First-principles data

formula  space group  system  theory  result
Co₃MoTeO₈  P2₁2₁2, orthorhombic  -  r2SCAN+U+rVV10  theoretical minimum direct band gap 1.90 eV
HfTiO₄  P2₁/c, monoclinic  NM calculation  r2SCAN  theoretical minimum direct band gap 2.95 eV
ZrTa₂O₆(O₂)  F222, orthorhombic  -  r2SCAN  theoretical band gap 2.4 eV
ZrRh₄Ir(311) surface  F-43m, cubic  -  r2SCAN  γ_surf 1.5 J m⁻²
TiW₇(112) surface  P4/mmm, tetragonal  -  r2SCAN  γ_surf 3.4 J m⁻²
Fe₂PdSn  P3m1, trigonal  -  r2SCAN  average volume per atom 16 Å³ per atom
Hf₂Ti₃Fe₈Sb₃  Pm-3m, cubic  double counting: fixed, bands: r2scan, kelvin: 600  r2SCAN+DMFT at 600 K with a fixed double counting, paramagnetic  gap in the paramagnetic DMFT spectral function 0.0 eV; largest persistent on-site moment along one axis in the paramagnetic DMFT solution 0.61 Bohr magnetons; largest instantaneous local magnetic moment along one axis from DMFT 1.73 Bohr magnetons
AgAsSe₃  P-1, triclinic  -  r2SCAN+rVV10  density 5.24 g/cm3; signed distance to the hull of all other phases (positive above) 48 meV/atom; cohesive energy E_c 2.94 eV atom⁻¹
La₆Co₅GeC₅  Pmmm, orthorhombic  -  r2SCAN  net magnetic moment μ 0.0 μB per atom
CdZn₄Te₅  I-4m2, tetragonal  -  r2SCAN  modulus of elasticity in shear 22 GPa; Young's modulus E 57 GPa
Sr₃Co₂O₅Br₂  C2, monoclinic  -  HSE06+D3  theoretical minimum direct band gap 3.07 eV; density 4.68 g/cm3; signed distance to the hull of all other phases (positive above) 44 meV/atom
Mg2TiO3  P31m  no spin  r2SCAN+U  theoretical minimum direct band gap 0.74 eV
Y2Mo2O7  I41/a  bands: r2scan, kelvin: 600  r2SCAN+DMFT on the frontier bands at 600 K, paramagnetic  frontier-band DMFT gap in the paramagnetic phase 1.6 eV; persistent local magnetic moment (frontier-band DMFT) 2 Bohr magnetons
Cr4AlB4  Immm  -  r2SCAN  enthalpy of formation -0.4 eV atom⁻¹
BeCN₂  P6₃cm, hexagonal  -  r2SCAN  theoretical band gap 2.6 eV
Ni₃BiN  P4/nmm, tetragonal  -  r2SCAN+rVV10  average volume per atom 14 Å³ per atom